DFT results

DFT-PBEsol gives ordered Cd0.5Hg0.5Se in #115 a bulk modulus of 52 GPa. SevenNet-l3i5 (machine-learned potential) gives Ni2MnO4 in #227 (remark: not the ground state) a bulk modulus of 150 GPa. DFT-PBE predicts that ordered Pb2AlTa0.5Nb0.5O6 in #139 (using the Ba4Al2TaNbO12 cell parameters) has a bulk modulus of 138 GPa. GFN1-xTB (tight binding) predicts that zinc-blende Sn0.5Ge0.5 has a bulk modulus of 65 GPa. GFN1-xTB (tight binding) predicts that In2GaAl2P5 in Cm has a bulk modulus of 71 GPa. PET-MAD-S 1.6 (machine-learned potential) gives Nb6TaP7 in #166 a bulk modulus of 144 GPa. DFT-PBE predicts that cubic strontium titanium trioxide has a bulk modulus of 169 GPa. Experiment gives it a bulk modulus of 176 GPa (298 K, isothermal). DFT (LDA) gives ordered AlSe0.5S0.5 in #187 a bulk modulus of 34 GPa. PET-OMAD-S (machine-learned potential) predicts that gallium(III) phosphate in #82 has a bulk modulus of 25 GPa. PBE+D3(BJ) predicts that wurtzite InN in P63mc has a bulk modulus of 128 GPa. Experimentally, it has a bulk modulus of 125 GPa (wurtzite, X-ray diffraction). DFT-PBEsol gives SnSi7 in P-4m2 (on the lattice of GeSi7) a bulk modulus of 107 GPa. rev-vdW-DF2 gives ordered Cs0.5Rb0.5Au in #225 a bulk modulus of 15 GPa.